{"formula": "NpSc2K3S6", "sg": "C2/m", "case": "237Np Mössbauer spectrum", "xc": "r2SCAN", "isomeric shift of Np referred to NpAl2 [mm/s]": 21}
{"formula": "NpCa2Cs3Se6", "sg": "C2/m", "case": "237Np Mössbauer spectrum", "xc": "r2SCAN+rVV10", "isomeric shift of Np referred to NpAl2 [mm/s]": -13}
{"formula": "PuNpK2Se4", "sg": "P2/m", "case": "237Np Mössbauer spectrum", "xc": "r2SCAN+rVV10", "isomeric shift of Np referred to NpAl2 [mm/s]": 23}
{"formula": "Np2AgK3Se6", "sg": "C2/m", "case": "237Np Mössbauer spectrum", "xc": "r2SCAN+rVV10", "isomeric shift of Np referred to NpAl2 [mm/s]": 2}
{"formula": "NpCdBi2O8", "sg": "Cmmm", "case": "237Np Mössbauer spectrum", "xc": "r2SCAN", "isomeric shift of Np referred to NpAl2 [mm/s]": -59}
{"formula": "NpCo2B6", "sg": "Immm", "case": "237Np Mössbauer spectrum", "xc": "r2SCAN", "isomeric shift of Np referred to NpAl2 [mm/s]": 6}
{"formula": "NpRhO4", "sg": "I41md", "case": "237Np Mössbauer spectrum", "xc": "r2SCAN", "isomeric shift of Np referred to NpAl2 [mm/s]": -35}
{"formula": "NpCo2Cl8", "sg": "C2/c", "case": "237Np Mössbauer spectrum", "xc": "r2SCAN+rVV10", "isomeric shift of Np referred to NpAl2 [mm/s]": 0.00}